Calculated properties

When a surface Si atom (bonded to 4 Ni and Si, and to C of the adsorbate; 0.1 Å above the adsorbate-free surface's top heavy atom; one of 2 alike) beside intact adsorbed CpH on clean NiSi(010) (Pnma setting, b the shortest axis) (surface coverage 0.89 nm⁻²) is calculated with r²SCAN+rVV10 (remark: the thin slab distorts; the surface is metastable, as it has a lower form), the shortest Si–Ni bond length is 2.28 Å, the largest bonded Si–Ni distance is 2.40 Å, the internuclear distance of the silicon-silicon bond is 2.45 Å and the Si–C bond length to the adsorbate is 1.91 Å.